Computed values

Ba₂IrH₅ (space group Pmn2₁) was studied in DFT-r2SCAN, where its net magnetic moment equals 0.00 μB/atom. ordered CuI₀.₅Cl₀.₅ (space group P-4m2) was studied in r2SCAN+rVV10, where its net magnetic moment equals 0.00 μB/atom.